Computed values

Interstitial H in MgO (space group Fm-3m) (charge 0, spin 1/2, about Td symmetry, nucleus: Mg with 1 H at 1.87 Å and 6 O at 2.08 to 2.19 Å, 1.87 Å from the atom with the most spin, mean of 4 alike) was studied in r2SCAN on HSE06 geometries (remark: this charge is never the stable one; the isotropic part lacks core polarization), where its A_iso(²⁵Mg) equals 1.62 MHz and its anisotropic ²⁵Mg hyperfine coupling constant b (A∥ = a + 2b) equals -0.69 MHz.

Within rev-vdW-DF2, Br in place of one W atom in the top plane of the W(110) surface (Br relaxes off the site) (remark: this method missed its lab check on pure metals) is found to have an E_sub (Br from HBr(g) − ½H₂(g), W to W(s)) of -0.92 eV and an energy change on moving the impurity to this site from an equivalent site 4.4 Å below the surface of -5.62 eV.

the reaction CHCHC* → CCHC* + H* on Al-terminated Al3Ta(110) was studied in RPBE//rev-vdW-DF2 (remark: a much lower path may exist), where its activation energy (Ea) relative to the adsorbed reactant state equals 1.53 eV.

Cr on Si's site in alpha-quartz SiO2 (space group P3221) (charge -2, spin 2, about C2 symmetry, nucleus: O with 2 Si at 1.60 to 1.61 Å, 3.57 Å from the atom with the most spin, mean of 4 alike) was studied in HSE, where its ¹⁷O hyperfine coupling (Axx + Ayy + Azz)/3 equals -0.48 MHz, its anisotropic ¹⁷O hyperfine coupling constant b (A∥ = a + 2b) equals -0.27 MHz, its ¹⁷O nuclear quadrupole coupling e²Qq/h equals -5.62 MHz, its ηQ equals 0.14, its net spin within the atom's Voronoi cell equals 0.005 electrons and its p-orbital spin population in the atom's PAW sphere equals 0.001 electrons.

Within RPBE//rev-vdW-DF2, MoF₅ (molybdenum fluoride) (space group C2/m) (remark: not checked against measurements; has imaginary modes; open d shells are described poorly without a U) is found to have a harmonic formation enthalpy at 298 K relative to solid Mo and gaseous F₂ at 1 bar of -2.378 eV/atom.

a free-standing (101) film of 5 cation layers cut from tetragonal (P42/nmc) HfO2 (indexed on a 3.6 × 3.6 × 5.2 Å cell, with 3 H2O taken up on each face per 45 Å² cell) was studied in one-shot HSE06 on r2SCAN+rVV10 orbitals and geometries (remark: not checked against measurements; it may have no barrier to the lower form; sensitive to the arrangement of H; only metastable; the k-mesh can miss a band edge), where its χ (bulk CBM, two-surface average) equals 0.79 eV.

Within DD-r2SCAN, a vacancy of O in wurtzite ZnO (space group P63mc) (net spin 1 μB at charge +1 and 0 μB at charge 0) (remark: one charge is never the lowest (negative U); such values missed their lab check) is found to have a vertical emission energy for radiative capture of an electron by the defect in charge state +1 of 0.26 eV, a vertical photoionization energy for electron emission from charge state 0 of 2.61 eV, a vertical photoluminescence energy for hole capture at charge 0 of 0.74 eV and a vertical optical transition energy for hole ionization at q = +1 of 3.09 eV.

The Cu_Al-O_i pair in Al (space group Fm-3m) (3.33 Å pair in a 108-site cell, 2 host atoms common to both first shells, O–Al coordination number 4) was studied in PBEsol on rescaled r2SCAN geometries (remark: not checked against measurements; takes r2SCAN's k-mesh correction, which is too large for this functional; may not be converged with the k-mesh), where its binding energy (positive for attraction) equals 0.039 eV.

Within LDA, GaN in the NaCl (B1) structure containing 16.7% zinc and 16.7% titanium on the metal sites (0 GPa, Ga₃₂Zn₈Ti₈N₄₈ quasirandom supercell, single configuration) (remark: not checked against measurements) is found to have a lattice constant a of 4.205 Å.

Within r²SCAN, an O atom (neighbours In at 2.10 Å (which has 6 O), In at 2.15 Å (5 O), In at 2.27 Å (6 O), In at 2.28 Å (5 O); 2.4 Å from the defect) at interstitial H (charge -1; as H on metal; nearest metals In at 1.8 Å, In at 2.0 Å, Ga at 2.1 Å, In at 2.6 Å and In at 3.5 Å) in amorphous indium gallium zinc oxide with an atomic ratio of In:Ga:Zn = 4:2:3 (remark: such values missed their lab check; a learned potential made the glass; usually not the lowest form at this charge) is found to have a nuclear quadrupole coupling constant C_Q of ¹⁷O of -1.35 MHz and an asymmetry parameter η of the electric field gradient tensor of 0.87.

Within scalar-relativistic PBE0, an isolated Ba⁰–W⁰ atom pair (ΔE = E_pair − ΣE_atom, lowest electronic state identified) (remark: not checked against measurements; lacks spin-orbit coupling, which matters here) is found to have a pair interaction energy at an interatomic distance of 2 Å of 2.678 eV, a pair interaction energy at an interatomic distance of 2.2 Å of 0.470 eV, a pair interaction energy at an interatomic distance of 2.4 Å of -0.482 eV and a pair interaction energy at an interatomic distance of 2.6 Å of -0.832 eV.

Within RPBE//rev-vdW-DF2, Cu(CH3C(O)CHC(CH2)O)(P(CH3)3) adsorbed on Cu(111) (remark: the same calculation in rev-vdW-DF2 missed its lab check) is found to have a formation energy referenced to solid Cu and gas-phase CH₄, H₂O, PH₃ and H₂ of 9.14 eV.

Within RPBE ΔSCF on r2SCAN+rVV10 geometries, a Cl atom (bonded to Hf) of intact adsorbed HfCl4 on clean Ir(111) (at a coverage of 0.98/nm²) (remark: its lab check passed, but had no case like this; a charge-transfer final state, so the main line may lie higher) is found to have a binding energy of the Cl 2p3/2 photoemission line (zero at the Fermi level, calibrated using one measured line) of 198.25 eV.

A Cu_Ti center in rutile TiO₂ (space group P4₂/mnm) (charge 0, spin 3/2, about C1 symmetry, nucleus: O with 3 Ti at 1.91 to 2.00 Å, 3.54 Å from the atom with the most spin, mean of 2 alike) was studied in HSE (remark: a lower, rearranged state exists), where its ¹⁷O hyperfine coupling (Axx + Ayy + Azz)/3 equals -2.04 MHz, its anisotropic ¹⁷O hyperfine coupling constant b (A∥ = a + 2b) equals -1.61 MHz, its ¹⁷O nuclear quadrupole coupling e²Qq/h equals 1.82 MHz, its ηQ equals 0.84, its net spin within the atom's Voronoi cell equals 0.027 electrons and its s-projected spin magnetization within the atom's PAW sphere equals 0.001 electrons.

A Zn atom (bonded to 4 O; to 5 O without the defect; 2.43 Å from the defect) at an O vacancy (charge 0; the missing O was bonded to 1 In and 3 Zn; nearest metals In at 1.2 Å, Zn at 2.0 Å, Zn at 2.4 Å, Zn at 2.8 Å and Zn at 3.3 Å) in amorphous indium gallium zinc oxide with an atomic ratio of In:Ga:Zn = 3:1:1 was studied in LAK on r2SCAN geometries (remark: such values missed their lab check; a learned potential made the glass), where its ⁶⁷Zn quadrupole coupling constant (C_Q) equals 25.0 MHz.

A C atom (bonded to O and Co, and to 3 Ru of the surface; one of 2 alike) of intact adsorbed CoCp(CO)2 on clean Ru(0001) (at a coverage of 0.99/nm²) was studied in r2SCAN+rVV10 (remark: at best metastable, as a reacted form is lower), where its C-O bond distance equals 1.25 Å, its C-Co bond distance equals 1.89 Å, its min. C-Ru bond length (to surface) equals 2.12 Å, its longest C–Ru(surf) bond length equals 2.17 Å and its Δz above the uppermost heavy atom of the adsorbate-free surface equals 1.5 Å.